Simulation summary

At the r²SCAN level, Nb3VSe6 (space group P6322) shows a site moments (V) of 1.97 μB.
At the r²SCAN level, orthorhombic MnFeP2 (space group Pmc2_1) shows a volume of 12 Å³/atom.
At the r²SCAN level, tetragonal CaTlH (space group P4/nmm) shows a volume of 20 Å³/atom.
At the r²SCAN level, SmZn (space group Pm-3m) shows a permittivity at 633 nm (ε1) of -1.5 and a permittivity at 633 nm (ε2) of 21.
At the r²SCAN level, tetragonal Fe5Rh2Pt (space group I4/mmm) shows a reflectance (450 nm) of 57 %, a reflectance (550 nm) of 54 %, a reflectance (633 nm) of 55 % and a reflectance (650 nm) of 56 %.
According to r²SCAN, rhombohedral CaRhIr2Al4 (space group R-3m) (remark: metallic, and in good metals electrons carry most of the heat) has a bulk over shear modulus of 1.51, a longitudinal sound speed of 5.00 km/s, a transverse sound speed of 2.96 km/s, a mean sound speed of 3.28 km/s, a Debye temperature of 382 K and a minimum lattice thermal conductivity of 0.93 W/(m K).
At the r²SCAN level, hexagonal Mg3Pt2AuGa3 (space group P-62m) shows a states at the Fermi level per eV per atom of its element (Pt 5d) of 0.21, a states at the Fermi level per eV per atom of its element (Au 5d) of 0.077, a states at the Fermi level per eV per atom of its element (Ga 4s) of 0.082 and a states at the Fermi level per eV per atom of its element (Ga 4p) of 0.47.
According to r²SCAN, orthorhombic Mn2B (space group Fddd) has a net moment of 0.0 μB/atom.